DFT results

an O vacancy near the interface of amorphous ZrO2 on amorphous Al2O3, 0.9 Å into the amorphous Al2O3 from interface 1, at a site bonded to 2 Al + 1 Zr by HSE06 (remark: one site in one model; a metastable level; includes a wider rearrangement of the stack; not converged with the cell's size; this method missed its lab check; includes rebonding) => vertical charge transition level above the VBM of amorphous ZrO2 (charge +1 → 0) 4.91 eV, lattice relaxation energy following the vertical +1 → 0 transition 1.25 eV, vertical charge transition level above the VBM of amorphous ZrO2 (charge 0 → +1) 2.22 eV, lattice relaxation energy following the vertical 0 → +1 transition 1.44 eV, configuration-coordinate difference ΔQ between the +1 and 0 charge states 4.5 amu^½ Å